Simulation summary

| crystal | system | theory | Bader charge on Hf in the ground state [e] | Q_Bader of Hf (final state, incl. core-hole charge) [e] |
|---|---|---|---|---|
| monoclinic HfO2(-111) hydroxylated to 2.3 bridged and 2.3 terminal OH groups/nm² | surface Hf atom (bonded to 6 O, and to N of the adsorbate; 1.5 Å below the adsorbate-free surface's top heavy atom) beside intact adsorbed SiH(NMe2)3, surface coverage 0.76 nm⁻² | r2SCAN on r2SCAN+rVV10 geometries | 2.66 | 2.78 |